First-principles data

r2SCAN run on Ge on Si's site with added H near the interface of nitrided SiO2 on the polar faces of 4H-SiC, 3.2 Å into the 4H-SiC from interface 1, the Si face, (0001), of 4H-SiC against nitrided SiO2 (remark: one site in one model; shallow levels aren't counted) finished: stable charge with the Fermi level at the VBM of 4H-SiC = 1 e, stable charge with the Fermi level at the CBM of 4H-SiC = -1 e